First-principles data

[DFT (r2SCAN)] alpha-Ge, substitutional niobium dopant, relaxed off-site Nb, interstitial–vacancy-like configuration, defect charge +1 (remark: rough, as its electronic state depends on the k-points): displacement of Nb from the lattice site = 2.24 Å